Crystal	Symmetry	System	Functional	Remark	Result
wurtzite AlN	P6₃mc	Pd_{Al}, charge -3	r2SCAN meta-GGA	such values missed their lab check, which had only other elements	initial-state shift in Al 2p core-electron binding energy (ΔCEBE) from its perfect-crystal value, for a single atom 2.6 Å from the defect center -1.50 eV; initial-state Al 2p core-level binding energy shift relative to the pristine crystal, averaged over 2 atoms at 2.9 Å from the defect center (lower value of 2 inequivalent site types at that distance) -1.64 eV; average initial-state Al 2p core-level shift (CLS, binding-energy scale) from pristine bulk for 2 atoms in the shell 2.9 Å from the defect center, higher in value of the shell's 2 environments -1.45 eV; initial-state Al 2p core-level binding-energy shift relative to the perfect crystal, averaged over 2 atoms 3.1 Å from the defect center -1.61 eV; initial-state Al 2p core-level binding-energy shift relative to the perfect crystal, averaged over 3 atoms 3.3 Å from the defect center -1.60 eV
amorphous Ga-Zn-O with Ga:Zn = 5:1	-	Ga atom (bonded to 5 O; 2.82 Å from the defect) at interstitial H (charge -1; as H on metal; nearest metals Ga at 1.5 Å, Ga at 2.5 Å, Ga at 2.8 Å, Ga at 2.9 Å and Ga at 2.9 Å)	HSE06 on r2SCAN geometries	such values missed their lab check; a learned potential made the glass; usually not the lowest form at this charge; includes a lasting rearrangement of the glass	C_Q(⁷¹Ga) 14.2 MHz
amorphous In-Ga-Zn-O (In:Ga:Zn = 1:2:1)	-	Ga atom (neighbours O at 1.84, 1.86 and 1.87 Å; H at 1.60 Å; nearest metal Zn at 3.01 Å; 1.6 Å from the defect) at an O vacancy holding one H (charge +1; as H on metal; the missing O was bonded to 2 Ga and 1 Zn; nearest metals Ga at 1.7 Å, Zn at 2.2 Å, Ga at 2.9 Å, Ga at 3.0 Å and Zn at 3.3 Å)	LAK ΔSCF on r2SCAN geometries	not checked against measurements; a learned potential made the glass; includes a lasting rearrangement of the glass; without the cell's charged background, about 0.2 eV higher per unit of positive charge	Ga 2p chemical shift in binding energy, referenced to the average of all Ga sites in the defect-free film 0.02 eV
bixbyite In₂O₃	-	Mg_{In}-Zr_{In} complex, charge +1, spin 1/2, on the In site with 6 O at a mean 2.18 Å and the In site with 6 O at a mean 2.19 Å, about C1 symmetry, nucleus: In with 6 O at 2.12 to 2.32 Å, 4.82 Å from the atom with the most spin	DD-PBE0 on HSE06 geometries	-	CQ(¹¹⁵In) -93.3 MHz; net unpaired spin inside the atomic Voronoi polyhedron 0.000 electrons
the reaction MoCp(CO)2(NO)* → MoCp(CO)2* + NO* on Mo(110) precovered with 11.4 O per nm²	-	1.75 nm² cell	harmonic transition-state theory on RPBE//rev-vdW-DF2	the layer rearranges into a higher form than its reference, and a lower one may exist; the layer has a lower arrangement that the search missed; may be too fast, as any rise to the separated fragments isn't counted	log10 k_fwd (s⁻¹) at 200 °C 5.4; log10 k_fwd (s⁻¹) at 300 °C 6.9; log10 k_fwd (s⁻¹) at 400 °C 7.9
amorphous In-Ga-O with In:Ga = 1:5	-	Ga atom (bonded to 5 O; to 4 O without the defect; 3.97 Å from the defect) at interstitial H (charge -1; as a hydroxyl; nearest metals Ga at 2.2 Å, In at 2.6 Å, Ga at 2.8 Å, Ga at 2.8 Å and Ga at 3.1 Å)	LAK on r2SCAN geometries	such values missed their lab check; a learned potential made the glass; metals trap two of the electrons, and in HSE06 such forms are almost never as stable as charge +1; includes a lasting rearrangement of the glass	C_Q(⁷¹Ga) 10.0 MHz
alpha-GaN	-	W_{Ga}, charge +1, 2 unpaired electrons, no free-carrier scattering, 1e20 defects/cm³, averaged over directions	PBEsol (partly with r2SCAN force constants) + T-matrix and Boltzmann transport	the same calculation in r2SCAN missed its lab check on dopants that give free carriers; the defect's scattering is probably a little low; leaves out scattering by the defect's spin or reorientation; from a small supercell, whose images affect the defect strongly	lattice thermal conductivity at 300 K with a boundary scattering length of 20 nm 15.7 W/mK; lattice thermal conductivity at 300 K with a boundary scattering length of 100 nm 32.4 W/mK; lattice thermal conductivity at 300 K with a boundary scattering length of 1000 nm 52.9 W/mK
W vacancy near the interface of amorphous HfO₂ on monolayer WS₂	-	3.1 Å into the monolayer WS2 from interface 2, at a site bonded to 6 S	HSE06+D3(BJ)	one site in one model; the carrier is trapped on other atoms nearby; this method missed its lab check	isotropic hyperfine coupling constant A_iso of the 183W nucleus with the most spin density, charge state +1 -26.4 MHz
cubic MgO	Fm3̄m	Hf_{Mg}, charge 0, spin 1, about C2h symmetry, nucleus: O with 5 Mg at 2.02 to 2.18 Å and 1 Hf at 2.22 Å, 2.22 Å from the atom with the most spin, mean of 2 alike	PBEsol on HSE06 geometries	another electronic state than HSE06's; not a gapped ground state in this method	¹⁷O A_iso -19.5 MHz; axial component of the ¹⁷O hyperfine tensor, (A∥ − A_iso)/2 1.66 MHz; ¹⁷O quadrupole coupling constant 0.10 MHz; net unpaired spin inside the atomic Voronoi polyhedron 0.071 electrons
amorphous Ga-Zn oxide (Ga:Zn = 2:1)	-	O atom (of a hydroxyl; neighbours Ga at 1.94 Å (which has 5 O), Ga at 2.01 Å (5 O); H at 0.983 Å; 0.98 Å from the defect) at interstitial H (charge +1; as a hydroxyl; nearest metals Ga at 2.4 Å, Ga at 2.5 Å, Zn at 2.8 Å, Zn at 2.9 Å and Zn at 3.3 Å), 1 eV broadening, energy scale calibrated to ZnO's measured peak	r2SCAN with a full core hole	such values missed their lab check; a learned potential made the glass; includes a lasting rearrangement of the glass	oxygen K-edge XAS onset (0.25 Mb cross-section threshold) 533.96 eV; center of mass of the O K-edge XAS spectrum between 528 and 548 eV 539.44 eV; energy of the absorption maximum in the single-peaked O K-edge spectrum 537.7 eV
the reaction H2O* + Cl* → HCl* + OH* on Si/Ti-terminated Ti5Si3(0001)	-	-	harmonic transition-state theory on r2SCAN+rVV10//rev-vdW-DF2	the same calculation in rev-vdW-DF2 missed its lab check on barriers; run without spin, with rev-vdW-DF2's change with spin added; the program warned about an electronic state	lg(kf/s⁻¹) at 200 °C, site-normalised, unit coverages -0.5; lg(kf/s⁻¹) at 300 °C, site-normalised, unit coverages 1.8; lg(kf/s⁻¹) at 400 °C, site-normalised, unit coverages 3.5; log10 of the site-normalized backward rate constant in s⁻¹ at unit coverages, 300 °C 9.1
wurtzite ZnO	P63mc	Cu on Zn's site next to Ga on Zn's site, charge +1, spin 1/2, about C1 symmetry, nucleus: Cu with 4 O at 1.91 to 2.20 Å, part of the defect and with the most spin	r2SCAN on HSE06 geometries	transition-metal guests' couplings missed their lab check; much of the isotropic part may be the PAW potential's error; the orbital term is left out, and may be large	⁶³Cu isotropic hyperfine constant -219 MHz
H interstitial close to the Si(001)/SiO₂ interface	-	0.5 Å into the Si from interface 1, bonded to 2 Si at charge +1, bonded to 1 Si at charge -1	HISS	one site in one model; its depth differs with its charge; the same calculation in HSE06 missed its lab check	effective correlation energy U for defect charge q = 0 0.22 eV
clean GaAs(111)B-2×2	-	neutral O atom on As's site, 1.66 nm² cell	RPBE//r2SCAN+rVV10	r2SCAN+rVV10 missed its lab check; includes a rearrangement of the surface; the dopant has lost some of that site's bonds	segregation energy from layer 5 to the adatom position, negative if favorable 0.58 eV; segregation energy from the fifth atomic layer to a top-layer site that bears an adatom (negative if favourable) -0.32 eV
B1-phase ZnS with Mg occupying 41.7% of cation sites	-	stress-free, one quasi-random Zn28Mg20S48 cell	DFT (PBEsol)	the same calculation in r2SCAN+rVV10 missed its lab check	energy relative to the wurtzite phase 255.6 meV per formula unit
Nb(110) + 19.6 S/nm² (adsorbed on the bare surface)	-	reaction S(g) → S(surface), 0.92 nm² cell	rev-vdW-DF2//r2SCAN+rVV10	r2SCAN+rVV10 missed its lab check; a rebuilt layer, which a real surface needn't reach	average ΔE of reaction over the coverage range from zero to the present coverage -5.58 eV